First-principles data

According to HSE06 on r2SCAN geometries, a Zn atom (bonded to 4 O at 1.91 to 2.16 Å) in amorphous InGaZnO4 (cooled at 270 K/ps) (defect-free, quenched sample 5) (remark: such values missed their lab check; a learned potential made the glass) has a ⁶⁷Zn quadrupolar coupling constant C_Q of 18.9 MHz.